r2SCAN run on yttrium aluminum germanide (YAl2Ge) (space group #123) finished: interband contribution to ε2 at 3 eV = 15, interband contribution to ε2 at 5 eV = 6.8
r2SCAN run on Y-Pd-Bi compound YPd14Bi (space group #123) finished: interband contribution to ε2 at 3 eV = 12, interband contribution to ε2 at 5 eV = 6.0
r2SCAN run on Sc-Ga compound Sc3Ga2 (space group #127) finished: interband contribution to ε2 at 0.5 eV = 68, interband contribution to ε2 at 0.75 eV = 57, interband contribution to ε2 at 1 eV = 36, interband contribution to ε2 at 1.25 eV = 38, interband contribution to ε2 at 1.5 eV = 23, interband contribution to ε2 at 2 eV = 11
r2SCAN run on Sc6GeSi2S3 (space group #12) finished: interband contribution to ε2 at 3 eV = 9.2, interband contribution to ε2 at 5 eV = 7.0
r2SCAN run on Cr2RhC (space group R3m) finished: interband contribution to ε2 at 3 eV = 16, interband contribution to ε2 at 5 eV = 9.0
r2SCAN run on Ba2Zn6Ge3 (space group P-62m) finished: interband contribution to ε2 at 0.5 eV = 5.1, interband contribution to ε2 at 0.75 eV = 11, interband contribution to ε2 at 1 eV = 26, interband contribution to ε2 at 1.25 eV = 19, interband contribution to ε2 at 1.5 eV = 17, interband contribution to ε2 at 2 eV = 26
r2SCAN run on AgGa5Al4 (space group C2/m) finished: interband contribution to ε2 at 3 eV = 13, interband contribution to ε2 at 5 eV = 2.5
r2SCAN run on Ba-Sr-Al-Sn compound BaSr4Al5Sn (space group #187) finished: interband contribution to ε2 at 3 eV = 13, interband contribution to ε2 at 5 eV = 4.0
r2SCAN run on Ca-Sc-Au-Zn compound CaScAuZn (space group #99) finished: interband contribution to ε2 at 3 eV = 8.8, interband contribution to ε2 at 5 eV = 4.0
r2SCAN run on Ca-Au compound Ca3Au2 (space group #127) finished: interband contribution to ε2 at 3 eV = 2.6, interband contribution to ε2 at 5 eV = 4.0
r2SCAN run on NiLaBC (space group #129) finished: interband contribution to ε2 at 3 eV = 8.3, interband contribution to ε2 at 5 eV = 6.5
r2SCAN run on Pd-Cu-In compound Pd6CuIn (space group #123) finished: interband contribution to ε2 at 0.5 eV = 83, interband contribution to ε2 at 0.75 eV = 47, interband contribution to ε2 at 1 eV = 29, interband contribution to ε2 at 1.25 eV = 24, interband contribution to ε2 at 1.5 eV = 21, interband contribution to ε2 at 2 eV = 18